Simulation summary

The vacancy-H pair (V_{O}–H_{i}) in monoclinic HfO2 (on the O site with 3 Hf neighbours at a mean 2.08 Å, net spin 1 μB at charge 0 and 0 μB at charge -1, in a metastable form at charge -1) was studied in DD-r2SCAN (remark: one charge is never the lowest (negative U); such values missed their lab check), where its vertical photoionization energy for electron emission from charge state -1 equals 2.57 eV.
the reaction CH3NHCH2CH2N(CH3)CH3* → CH3N(CH3)CH2CH2NCH3* + H* on Al-terminated NiAl(100) was studied in rev-vdW-DF2 (remark: not checked against measurements), where its reaction energy with each species adsorbed separately equals -0.73 eV.
The reaction Br* + H* → HBr(g) (recombinative desorption) at the two atoms of the upper terrace's last dimer (Si-Br and Ge-H) on otherwise clean silicon (001) surface with (2×1) terraces separated by rebonded SB steps (4.73 nm² cell) was studied in HSE06-D3(BJ)//r2SCAN+rVV10 (remark: r2SCAN+rVV10 missed its lab check on barriers; a structure isn't fully relaxed; no saddle was found; other bonds change too; the steps were kept buckled, though a level form with spins is lower in some methods), where its ΔE‡ equals 2.48 eV and its overall activation energy, largest rise from any state to a later one, with desorption included equals 2.48 eV.
Within PBEsol on HSE06 geometries, the Mg-Mg pair (MgSi–MgSi) in 4H-SiC (4H polytype, charge 0, spin 2, on the hexagonal site of Si and the quasi-cubic site of Si, about C1 symmetry, nucleus: Mg with 4 C at 2.06 to 2.13 Å, part of the defect, 2.06 Å from the atom with the most spin) (remark: a state with opposed spins is lower; the ground state is unsure; the isotropic part lacks core polarization) is found to have an A_iso(²⁵Mg) of 1.77 MHz and a b(²⁵Mg) = (A∥ − a)/2 of 0.47 MHz.
Within RPBE//rev-vdW-DF2, SiHCl3 adsorbed on Si-terminated PtSi(011) (axes b < a < c) precovered with 3.8 PF3 per nm² (1.58 nm² cell) (remark: the same calculation in rev-vdW-DF2 missed its lab check on clean surfaces; the layer has a lower arrangement that the search missed) is found to have an E_ad (negative = bound) of 0.69 eV and an adsorption energy relative to that on the clean surface (positive = destabilized) of 0.46 eV.
Within r2SCAN with semicore states, an O atom (bonded to 3 In and 1 Ga at 2.03 to 2.32 Å) in indium gallium oxide (amorphous, 1 In per 1 Ga) (defect-free, quenched sample 8) (remark: such values missed their lab check; a learned potential made the glass) is found to have a ¹⁷O quadrupolar coupling constant C_Q of -3.10 MHz.
Within r2SCAN, migration of the Fe interstitial in ZrN (space group Fm-3m) is found to have a q_Bader(Fe) at the transition state of -0.07 e, a transition-state iron magnetic moment of 0 Bohr magnetons, a relaxation volume at the saddle point of 16.1 Å³, a closest Fe-N contact in the saddle-point configuration of 1.87 Å and a closest Fe-Zr contact in the saddle-point configuration of 2.02 Å.
The C interstitial (C_{i}) in Ga3AlP4 (space group P-43m) (an ordered alloy) was studied in HSE06 (remark: a lower state may be missing; this method missed its lab check), where its (1+/0) charge transition level above the VBM equals 0.81 eV, its (1+/0) charge transition level below the CBM equals 1.47 eV, its (0/1-) charge transition level above the VBM equals 1.42 eV and its (0/1-) charge transition level below the CBM equals 0.87 eV.
Within HSE06 at r2SCAN's lattice, the N-vacancy pair (NO–VAl) in θ-Al2O3 (space group C2/m) (charge 0, at a 3-fold site of O, Cs symmetry) is found to have a bond length r(N–O) in the defect centre of 1.264 Å.
the gas-phase silylation Co(tmeda)Cl2 + SiH2Cl2 → Co(SiHCl2)(tmeda)Cl + HCl (tmeda: tetramethylethylenediamine) was studied in r2SCAN-D4//ωB97X-D3(BJ) (remark: not checked against measurements), where its quartet-path enthalpy barrier at 298 K measured from the separated reactants equals 111.0 kJ mol⁻¹.
Within rev-vdW-DF2, atomic O on the Al-terminated RuAl(100) surface (the most weakly bound atom of an adsorbed layer of 5.6 O atoms/nm² (4 per cell), with the others left on the surface, most stable site) is found to have a height of O relative to the top atomic plane of the clean surface of 0.98 Å, a r(O–nearest Al) of 1.79 Å, a distance d_O–O to the nearest neighbouring O of the overlayer of 2.99 Å and a net charge on oxygen (Bader partitioning) of -1.48 e.
Within r2SCAN, S trapped at a vacancy of Al in TiAlN2 (space group I4_1/amd) (S next to 2 N, one Ti atom moved from its own site to a site of Al) is found to have a partial charge on sulfur from Bader analysis of -0.14 e and a QTAIM atomic basin volume of S of 13.5 Å³.
gaseous InMe2(CH2Ph) (name: (benzyl)dimethylindium) was studied in binary-encounter-Bethe (BEB) theory on Hartree-Fock orbitals with an ωB97M-V threshold (remark: this method missed its lab check), where its peak electron-impact TICS equals 25.4 Å².
V_As near the In0.5Al0.5As/In0.5Ga0.5As(001) interface, with the In0.5Al0.5As pseudomorphic (6.6 Å into the In0.5Ga0.5As from interface 1, at a site bonded to 2 Ga + 2 In) was studied in TASK (remark: one site in one model; the same calculation in HSE06 missed its lab check), where its spacing of the (q/q−1) and (q+1/q) charge transition levels, U_eff = ε(q/q−1) − ε(q+1/q), at q = +2 equals -0.51 eV and its spacing of the (q/q−1) and (q+1/q) charge transition levels, U_eff = ε(q/q−1) − ε(q+1/q), at q = +1 equals 1.47 eV.
Within r2SCAN, the 12 In atoms in amorphous oxide with a metal composition of In:Ga:Zn = 1:1:4 (defect-free, quenched sample 6) (remark: not checked against measurements; a learned potential made the glass) is found to have a mean initial-state ΔE_B(In 1s) for the 7 sites with In–O coordination number 5 (zero at the mean of all In sites) of -0.07 eV and a mean initial-state ΔE_B(In 1s) for the 4 sites with In–O coordination number 6 (zero at the mean of all In sites) of 0.11 eV.
Within LDA on r2SCAN+rVV10 geometries, a short-circuited metal-ferroelectric-metal capacitor with (001)-oriented Pca21 Hf0.5Zr0.5O2 and CoAl(110) electrodes (8 cation planes thick, ordered alloy, CsCl-type CoAl strained to fit the film, abrupt single-domain model, polarization counted from cubic fluorite) (remark: the same calculation in HSE06 missed its lab check; the electrode is strained by up to 6.9%; sensitive to spin) is found to have an electron SBH at the interface on the tail side of the polarization vector of 0.99 eV, an n-type Schottky barrier with polarisation pointing towards the interface of 2.09 eV and an E_F − E_V at the interface that the polarisation points towards of 1.92 eV.
Within transition-state theory on r2SCAN+rVV10, the reaction O-SiCl3* + N2H4 → O-SiCl2(NHNH2)* + HCl (co-reactant's ligand exchange; following O-H* + SiCl4 → O-SiCl3* + HCl; the grafted Si is bonded to one O of the surface) on SiO2(101) (α-cristobalite, 4.9 single silanols/nm²) (1.63 nm² cell) (remark: this method missed its lab check on barriers; a lower path may exist; the products lie above the transition state) is found to have a log10 of the pseudo-first-order rate constant (s⁻¹) for reaction of a free site with the gas at 1 Torr and 300 °C of 4.7, a log10 of the pseudo-first-order rate constant (s⁻¹) for reaction of a free site with the gas at 1 Torr and 400 °C of 4.1, a lg(k/s⁻¹) for passage over the barrier from the adsorbed state at 100 °C of 5.8, a lg(k/s⁻¹) for passage over the barrier from the adsorbed state at 200 °C of 7.1, a lg(k/s⁻¹) for passage over the barrier from the adsorbed state at 300 °C of 8.0 and a lg(k/s⁻¹) for passage over the barrier from the adsorbed state at 400 °C of 8.6.
Within r2SCAN, the N-Ti pair (NS–TiMo) in 2H-MoS2 (2H polytype, at the measured lattice, charge -1, Cs symmetry, local vibrational mode: the 4th highest of 5, mostly of atoms other than the defect's N, in a phonon gap) (remark: its lab check passed, but had no case like this) is found to have an isotopic shift in harmonic frequency on replacing the defect's ¹⁴N with ¹⁵N of -0.6 cm-1.
An O atom (bonded to 3 Ga at 1.88 to 1.95 Å) in amorphous Ga-Zn oxide (Ga:Zn = 5:1) (defect-free, quenched sample 3) was studied in r2SCAN with semicore states (remark: such values missed their lab check; a learned potential made the glass), where its ¹⁷O quadrupolar coupling constant C_Q equals 4.55 MHz.
Within r2SCAN, the Hf interstitial (Hf_{i}) in cubic BN (in the lowest form on its migration path) (remark: not checked against measurements) is found to have a relaxation volume for q = +4, E_F at the VBM of 25.0 Å³ and a relaxation volume in charge state +4 with the Fermi level at the conduction band minimum of 27.1 Å³.
Within r2SCAN, a Ga atom (neighbours O at 1.80, 1.84, 1.85 and 1.89 Å; nearest metal Ga at 2.95 Å; 4.45 Å from the defect) at an O vacancy (charge +1; the missing O was bonded to 2 Ga and 1 Zn; nearest metals Ga at 1.6 Å, Zn at 1.8 Å, Ga at 3.1 Å, Zn at 3.3 Å and Ga at 3.5 Å) in gallium zinc oxide (amorphous, 2 Ga per 1 Zn) (remark: not checked against measurements; a learned potential made the glass; this method's Ga and In couplings were 30 to 70% too small in two measured radicals; the isotropic part lacks core polarization; this form is never the stable one in HSE06) is found to have a ⁶⁹Ga isotropic hyperfine coupling constant of 87.6 MHz, a smallest-magnitude principal component of the ⁶⁹Ga HFC tensor of 84.2 MHz, a ⁶⁹Ga hyperfine principal value (intermediate in magnitude) of 84.4 MHz and a principal value of A(⁶⁹Ga) with the largest magnitude of 94.2 MHz.
Within r2SCAN+rVV10, bulk α-PbO2-type (Pbcn) GeO2 (remark: not checked against measurements) is found to have a volume per cation of 27.35 Å³ and a total energy referenced to the bulk rutile structure (space group P42/mnm) of 99.7 meV per cation.
Within r2SCAN ΔSCF on r2SCAN+rVV10 geometries, a surface O atom (bonded to 2 La, and to Hf of the adsorbate; accepting an H bond from O; 0.1 Å above the adsorbate-free surface's top heavy atom) beside the adsorbed product of the step O-H* + O-Hf(C5H5)(NMe2)2* → (O)2Hf(C5H5)(NMe2)* + HNMe2 (earlier: HfCp(NMe2)3 binds at O-H and loses NMe2 as HNMe2) on hydroxylated hexagonal La2O3(0001), with 10.0 OH per nm² (coverage 0.83 per nm²) (remark: its lab check passed, but had no case like this; one of several forms of this termination; the surface is metastable, as it has a lower form; the substrate's O line converged slowly; the product may have lower forms; a little less sure, as it converged slowly) is found to have an O 1s binding energy shift relative to the substrate peak of 1.02 eV and an O 1s core-level shift from the substrate line (final-state part only) of 0.31 eV.
Within r2SCAN on HSE06 geometries, a Cr substitutional on Si (CrSi) in sinoite (Si2N2O) (charge 0, spin 1, about C1 symmetry, nucleus: Si with 1 O at 1.62 Å and 3 N at 1.71 to 1.73 Å, 3.0 Å from the atom with the most spin) is found to have a ∫(ρ↑ − ρ↓) dV over the atom's Voronoi cell of 0.007 electrons.
Within r2SCAN+rVV10, a shorted ferroelectric capacitor whose RuO2(101) electrodes meet the P4mm PbZr0.5Ti0.5O3(001) film with their O planes (11 cation planes thick, ending in (Zr,Ti)O2, ordered alloy, rutile RuO2 strained to fit the film, abrupt single-domain model, at the interface that the polarization points away from) (remark: not checked against measurements; the electrode is strained by up to 5.5%; an electrode reconstructed; the film reconstructed here) is found to have an areal number density of film Zr to electrode O contacts of 3.1 per nm², a length of the shortest contact between zirconium in the film and oxygen in the electrode of 2.03 Å, an average length of interfacial contacts between Zr atoms of the film and O atoms of the electrode of 2.16 Å, an areal number density of film Ti to electrode Ru contacts of 7.3 per nm², a length of the shortest contact between titanium in the film and ruthenium in the electrode of 3.06 Å and an average length of interfacial contacts between Ti atoms of the film and Ru atoms of the electrode of 3.33 Å.
Within r2SCAN ΔSCF on r2SCAN+rVV10 geometries, a surface Cu atom (bonded to 9 Cu, and to C of the adsorbate; 0.1 Å above the adsorbate-free surface's top heavy atom; one of 2 alike) beside intact adsorbed C2H2 on adsorbate-free Cu(111) (coverage 1.14 per nm²) is found to have a Cu 2p3/2 BE (vs. E_F, one-point calibration to experiment) of 932.74 eV, a Cu 2p3/2 binding energy shift relative to the substrate peak of -0.06 eV, an initial-state contribution to the Cu 2p3/2 core-level shift relative to the substrate peak of 0.10 eV and a Cu 2p3/2 core-level shift from the substrate line (final-state part only) of -0.16 eV.
the surface step CH2CH(CH)O* + O* → CHCH(CH)O* + OH* on the (100) face of rhodium was studied in r2SCAN+rVV10//rev-vdW-DF2 (remark: not checked against measurements), where its reaction energy with each species adsorbed separately equals 0.05 eV.
Within rev-vdW-DF2//r2SCAN+rVV10, initially clean monoclinic WO3(001) with 3.7 O per nm² each replaced by 2 F (1.08 nm² cell) (remark: a rebuilt layer, which a real surface needn't reach) is found to have a ΔE_vac vs. the unmodified surface (referenced to the potential deep in the slab) of 1.05 eV.
Within binary-encounter-Bethe (BEB) theory on G0W0 levels//ωB97X-D3(BJ), gaseous Mo(CO)3(PF3) (name: tricarbonyl(trifluorophosphine)molybdenum) (remark: not checked against measurements) is found to have a σ_ion (total, electron impact, 10 eV) of 0.762 Å², a σ_ion (total, electron impact, 12 eV) of 1.69 Å², a σ_ion (total, electron impact, 15 eV) of 3.02 Å², a σ_ion (total, electron impact, 20 eV) of 6.64 Å², a σ_ion (total, electron impact, 30 eV) of 12.9 Å² and a σ_ion (total, electron impact, 50 eV) of 18.7 Å².
Within r2SCAN+rVV10 with HSE06 band edges, Ca on Mo's site in 2H-MoTe2 (space group P63/mmc) (in the growth that favours it most, with chemical potentials relative to the elements of -3.83 eV for Ca and -0.92 eV for Mo) (remark: not checked against measurements) is found to have a defect formation energy ΔH_D,q (q = 0, E_F = E_V) of 3.89 eV, a defect formation energy ΔH_D,q (q = -1, E_F = E_V) of 4.07 eV, a defect formation energy ΔH_D,q (q = -2, E_F = E_V) of 4.93 eV and a defect formation energy at mid-gap of 3.48 eV.
the aqueous cleavage of the Si-Cl bond of Si(SiH3)3-Cl (a cluster model of silicon after a halogen's etch) by acid hydrolysis with H3O⁺ (1 further explicit water, etchant at 1 mol/L, direct path with no adduct) was studied in PBE0-D3(BJ)/SMD//B3LYP-D4 (remark: this method missed its lab check; rough, as its top isn't a saddle; with so few waters the barrier may be far off), where its maximum Gibbs energy rise from the reactants or any minimum to a later transition state at 25 °C equals 120.1 kJ mol⁻¹ and its log10 of the per-bond transition state theory rate in s⁻¹ at 25 °C in 1 M etchant equals -8.2.
Within r2SCAN ΔSCF on HSE06 geometries, an N atom (bonded to 1 Si at 1.94 Å and 3 Ga at 1.98 to 2.12 Å; 1.9 Å from the defect's centre; 0.6 Å into the GaN from the interface at the N face (000-1) of GaN) at a Si dangling bond (backed by three N) (charge +1; 0.6 Å into the amorphous Si3N4 from the interface at the N face (000-1) of GaN) in a stack of Si3N4 on polar GaN surfaces (remark: atoms' shifts narrowly missed their lab check; one small model of the interface) is found to have a N 1s core-level shift relative to the mean binding energy inside defect-free GaN of 0.91 eV.